DFT results

monolayer ZrNCl on Ti2CCl2 was studied in r²SCAN+rVV10, where its unrelaxed separation energy per unit area equals 0.244 J/m², its interface distance d equals 3.288 Å, its WF of the contact equals 4.448 eV and its E_vac(with sheet) − E_vac(without sheet) equals 0.334 eV.
Within r²SCAN+rVV10, monolayer GaS on Mo(110) is found to have an unrelaxed separation energy per unit area of 1.348 J/m², an interface distance d of 2.29 Å, a WF of the contact of 4.701 eV and an E_vac(with sheet) − E_vac(without sheet) of -0.305 eV.
monolayer MoSi2N4 on ZrC(100) was studied in r²SCAN+rVV10, where its unrelaxed separation energy per unit area equals 0.400 J/m², its interface distance d equals 3.334 Å, its WF of the contact equals 3.999 eV and its E_vac(with sheet) − E_vac(without sheet) equals -0.351 eV.
monolayer ZrSe2 on Pt(110) was studied in r²SCAN+rVV10 (remark: the sheet didn't stay whole), where its unrelaxed separation energy per unit area equals 1.955 J/m², its interface distance d equals 2.066 Å, its WF of the contact equals 5.459 eV and its E_vac(with sheet) − E_vac(without sheet) equals -0.291 eV.
1L SnS on a Ru(0001) electrode was studied in r²SCAN+rVV10 (remark: the sheet didn't stay whole), where its unrelaxed separation energy per unit area equals 2.972 J/m², its interface distance d equals 2.366 Å, its WF of the contact equals 5.078 eV and its E_vac(with sheet) − E_vac(without sheet) equals -0.717 eV.
Within r²SCAN+rVV10, 1L GaTe on a Pt(110) electrode is found to have an unrelaxed separation energy per unit area of 1.454 J/m², an interface distance d of 2.311 Å, a WF of the contact of 5.288 eV and an E_vac(with sheet) − E_vac(without sheet) of -0.890 eV.
1L MoTe₂ on a NiSi₂(110) electrode was studied in r²SCAN+rVV10, where its unrelaxed separation energy per unit area equals 0.397 J/m², its interface distance d equals 3.41 Å, its WF of the contact equals 4.837 eV and its E_vac(with sheet) − E_vac(without sheet) equals -0.332 eV.
Within r²SCAN+rVV10, 1L InSe on a TiS₂ electrode is found to have an unrelaxed separation energy per unit area of 0.235 J/m², an interface distance d of 3.346 Å, a WF of the contact of 5.989 eV and an E_vac(with sheet) − E_vac(without sheet) of -0.208 eV.
1L α-In₂Se₃ (tetrahedral In down) on a RuAl(110) electrode was studied in r²SCAN+rVV10 (remark: the sheet didn't stay whole), where its unrelaxed separation energy per unit area equals 2.957 J/m², its interface distance d equals 2.129 Å, its WF of the contact equals 4.829 eV and its E_vac(with sheet) − E_vac(without sheet) equals 0.310 eV.
1L PdSe₂ on an Ir(100) electrode was studied in r²SCAN+rVV10 (remark: the sheet didn't stay whole), where its unrelaxed separation energy per unit area equals 4.224 J/m², its interface distance d equals 1.935 Å, its WF of the contact equals 5.743 eV and its E_vac(with sheet) − E_vac(without sheet) equals -0.462 eV.
Within r²SCAN+rVV10, 1L TiS₃ on a Sb(0001) electrode is found to have an unrelaxed separation energy per unit area of 0.318 J/m², an interface distance d of 3.341 Å, a WF of the contact of 4.185 eV and an E_vac(with sheet) − E_vac(without sheet) of 0.807 eV.
Within r²SCAN+rVV10, 1L WSi₂N₄ on a CoSi₂(111) electrode is found to have an unrelaxed separation energy per unit area of 0.328 J/m², an interface distance d of 3.349 Å, a WF of the contact of 5.131 eV and an E_vac(with sheet) − E_vac(without sheet) of -0.391 eV.